Simulation summary

rev-vdW-DF2 run on the reaction SiHCl2* → SiCl2* + H* on Mo/Si-terminated tetragonal MoSi2(110) (remark: not checked against measurements) finished: reaction energy for separately adsorbed reactants and products = 0.10 eV
ωB97X-D3(BJ) run on Zr(N(CH₃)₂)4 + CH₃OH → Zr(N(CH₃)₂)3(CH₃O) + HN(CH₃)₂ (gas phase) finished: Δ_rS(298 K, 1 bar) = 16.3 J/(mol K), ΔZPE_rxn = 3.5 kJ/mol
G0W0@ωB97X-D3(BJ)//ωB97X-D3(BJ) run on gaseous GeClBr3, name: tribromochlorogermane (remark: not checked against measurements) finished: binding energy of the occupied level numbered 7 from the HOMO, degenerate sets counted once = 24.8 eV, binding energy of the occupied level numbered 8 from the HOMO, degenerate sets counted once = 26.2 eV
HSE06-D3(BJ)//r2SCAN+rVV10 run on amorphous SiO2 with 4.1 F per nm², etch step (*O)3SiF + HF(g) + H2O(g) → (*O)2SiF2 + *OH + H2O(g) (HF breaking the Si-O back bond, with H2O as the proton's relay), at the Si that starts bonded to F at 1.56, O at 1.61, O at 1.62 and O at 1.64 Å, whose 1.64 Å bond breaks, 1.45 nm² cell (remark: one edge is a state of the slab's back; one patch of a glass that a learned potential made; one site of one small amorphous model; the surface is metastable, as it has a lower form) finished: calculated electronic band gap of the thin slab prior to the step, with surface states included = 7.63 eV, E_HOMO − E_vac of the slab before reaction = -9.82 eV, lowest unoccupied level of the slab relative to the vacuum level before reaction = -2.19 eV, calculated transition-state bandgap of the thin slab with surface states = 7.09 eV, calculated gap between the highest occupied and lowest unoccupied levels of the thin slab, surface states included, after the step and loss of any gaseous product = 7.66 eV, E_HOMO − E_vac of the slab (after the step, any gaseous product desorbed) = -9.87 eV
LDA on r2SCAN+rVV10 geometries run on isolated slab with 5 metal-atom layers built from bulk ferroelectric Pca21 HfO₂ in the (111) orientation, polarization along c, chlorine substituted for oxygen 2:1 on both surfaces, 1 O replaced per surface per 45 Å² cell (remark: not checked against measurements; it may have no barrier to the lower form; only metastable) finished: vacuum level difference between the polar faces (positive minus negative) = -1.83 eV
PBEsol run on Mo(110) with no preadsorbed species, band of the antisymmetric C-H stretch of CH3 bonded to N (2 modes per cell) at the reacting site before the step NMe2* + H* → HNMe2 (earlier: HNMe2 dissociates at a bond to H), computational cell 1.1 nm² in area finished: mean length of the bonds involved in the stretch = 1.109 Å
B2GP-PLYP-D3(BJ)//ωB97X-D3(BJ) run on gas-phase dissociative electron attachment e⁻ + P(NH2)(NHtBu)2 → P(NH2)(NHtBu)⁻ + NHtBu (remark: not checked against measurements) finished: E_th (thermochemical, 0 K) = 2.79 eV
r2SCAN+rVV10//rev-vdW-DF2 run on conversion of adsorbed CpIr(cod) into adsorbed CpIr(cyclo[CCH₂CH₂CHCHCH₂CH₂CH]) plus adsorbed H on iridium (211), cod: 1,5-cyclooctadiene (remark: this method puts whole depositions too far uphill; an adsorbate's ring lies on the surface, and has nearly left its metal) finished: reaction energy for separately adsorbed reactants and products = -1.60 eV
HSE06 on r2SCAN geometries run on an extra Ru atom in amorphous CaMgSi2O6, charge +2, Fermi level at mid-gap, mean over cells' lowest sites (remark: not checked against measurements; a learned potential made the glass) finished: E_sol vs. isolated Ru atom = -3.19 eV
DD-PBE0 on HSE06 geometries run on gallium nitride, Fe_{Ga}-S_{N} pair, charge +1, spin 5/2, about C3v symmetry, nucleus: Fe with 3 N at 1.93 Å and 1 S at 2.29 Å, part of the defect and with the most spin (remark: transition-metal guests' couplings missed their lab check; the orbital term is left out, and may be large) finished: isotropic ⁵⁷Fe hyperfine coupling constant A_iso = -7.63 MHz, ⁵⁷Fe dipolar hyperfine parameter A_dip (A∥ = A_iso + 2A_dip) = -0.17 MHz
binary-encounter-Bethe (BEB) theory on G0W0 levels//ωB97X-D3(BJ) run on gaseous LuF3, name: lutetium trifluoride (remark: not checked against measurements) finished: maximum total electron ionization cross section σ_max = 7.62 Å², position of the maximum in the electron ionisation cross-section = 126 eV
ωB97M-V/SMD//B3LYP-D4 run on reaction in which HF cleaves the Sn–N bond of SnF₃-NHSn(OH)₃, a model fragment of an oxidised tin nitride surface, in an aqueous medium, 3 extra explicit H2O, [etchant] = 1 M, incoming ligand coordinates to the metal first (remark: this method missed its lab check; rough, as its top isn't a saddle; the metal has fewer neighbors than in many solids, so may react far more easily than its film; the metal may hold too few waters; ωB97M-V's barriers on metals are below measured ones; forms with a further bridge, which can be much lower, were left out) finished: gas-phase electronic component of the free-energy barrier at 25 °C = 36.3 kJ/mol, implicit solvation contribution to the free energy barrier at 25 °C = 68.9 kJ/mol, ZPE part of the Gibbs barrier (25 °C) = -5.5 kJ/mol, thermal enthalpy component of the free energy barrier at 25 °C = 2.3 kJ/mol, activation entropy term −TΔS‡ at 25 °C = -5.9 kJ/mol